Simulation summary

Crystal, Symmetry, Case, Method, Remark, Result
SrNi2As2, I4/mmm, "(100) surface, 6.2 Å film", GGA-PBE, -, density of electronic states g(E) within roughly 0.2 eV on either side of the Fermi level 0.791 states/eV per atom
face-centered cubic gold (111) surface, -, 21.2 Å film, r2SCAN+D3(BJ), -, density of electronic states g(E) within roughly 0.2 eV on either side of the Fermi level 0.278 states/eV per atom
elemental iron (Fe), -, "(111)-oriented film, about 8 Å thick", WC, doubtful, density of electronic states g(E) within roughly 0.2 eV on either side of the Fermi level 2.294 states/eV per atom
B1 holmium(III) nitride (001) surface, -, 4.8 Å film, DFT-LDA, -, density of electronic states g(E) within roughly 0.2 eV on either side of the Fermi level 7.490 states/eV per atom; spin polarization near E_F -99.36 %; largest on-site spin moment 3.797 μ_B